According to r2SCAN, a Ga atom (bonded to 4 O; to 5 O without the defect; 2.15 Å from the defect) at an O vacancy (charge +2; the missing O was bonded to 2 Ga and 1 Zn; nearest metals Ga at 2.1 Å, Zn at 2.2 Å, Ga at 2.6 Å, Zn at 3.0 Å and In at 3.2 Å) in amorphous form of InGaZnO$_4$ (remark: not checked against measurements; a learned potential made the glass; without the cell's charged background, about 0.2 eV higher per unit of positive charge; with the core hole its sign may differ) has an initial-state Ga 1s core-level binding energy shift relative to the Ga average in the defect-free film of -0.11 eV and a defect-induced initial-state shift in the Ga 1s binding energy of the same atom of 0.57 eV.